Simulation summary

## the gas-phase ion-pair formation e⁻ + BH(NMe2) → BH⁻ + NMe2⁺ (rearranged) + e⁻
CCSD(T)//ωB97X-D3(BJ) results
remark: not checked against measurements
thermochemical onset at 0 K: 10.18 eV

## gas-phase dissociative electron attachment e⁻ + SiF3(StBu) → SiF2(StBu)⁻ + F
CCSD(T)//ωB97X-D3(BJ) results
remark: not checked against measurements
thermochemical onset at 0 K: 4.68 eV

## the gas-phase ion-pair formation e⁻ + SeCl(NiPr2) → Se(NiPr2)⁺ + Cl⁻ + e⁻
PBE0-D3(BJ)//ωB97X-D3(BJ) results
remark: not checked against measurements
thermochemical onset at 0 K: 6.37 eV

## gas-phase dissociative electron attachment e⁻ + YCp2(SiH3) → YCp2 + SiH3⁻
PBE0-D3(BJ)//ωB97X-D3(BJ) results
remark: not checked against measurements
thermochemical onset at 0 K: 1.46 eV

## the gas-phase dissociative electron attachment e⁻ + Ge(GeH3)Cl3 → GeCl3⁻ + GeH3
CCSD(T)//ωB97X-D3(BJ) results
remark: not checked against measurements
thermochemical onset at 0 K: -0.89 eV

## the gas-phase ion-pair formation e⁻ + NbF4(NEtMe) → NbF4⁻ + NEtMe⁺ (rearranged) + e⁻
B2GP-PLYP-D3(BJ)//ωB97X-D3(BJ) results
remark: not checked against measurements
thermochemical onset at 0 K: 6.82 eV

## gas-phase dissociative electron attachment e⁻ + CrO2(OEt)2 → CrO2(OEt)⁻ + OEt
ωB97M-V//ωB97X-D3(BJ) results
remark: not checked against measurements; the double hybrid and the other functionals disagree; a structure keeps a stray imaginary mode
thermochemical onset at 0 K: 0.08 eV

## gas-phase ion-pair formation e⁻ + FeCpMe(CO)2 → FeMe(CO)2⁺ + Cp⁻ + e⁻
PBE0-D3(BJ)//ωB97X-D3(BJ) results
remark: not checked against measurements; a ground state's spin is unsure
thermochemical onset at 0 K: 8.82 eV

## gas-phase ion-pair formation e⁻ + Cr(CO)4(SMe2) → Cr(CO)3(SMe2)⁻ + CO⁺ + e⁻
r2SCAN-D4//ωB97X-D3(BJ) results
remark: not checked against measurements; the double hybrid and the other functionals disagree
thermochemical onset at 0 K: 14.47 eV

## reaction TaF5(PH3)(g) + e⁻ → TaF4(PH3)(g) + F⁻(g)
CCSD(T)//ωB97X-D3(BJ) results
remark: not checked against measurements
thermochemical onset at 0 K: 2.88 eV

## gas-phase dissociative electron attachment e⁻ + Si(GeH3)(NMe2)3 → Si(GeH3)(NMe2)2⁻ + NMe2
B2GP-PLYP-D3(BJ)//ωB97X-D3(BJ) results
remark: not checked against measurements
thermochemical onset at 0 K: 2.72 eV

## gas-phase dissociative ionization e⁻ + GeH3(hmds) → GeH2(hmds)⁺ + H + 2 e⁻, hmds: bis(trimethylsilyl)amido
B2GP-PLYP-D3(BJ)//ωB97X-D3(BJ) results
remark: not checked against measurements
thermochemical onset at 0 K: 9.57 eV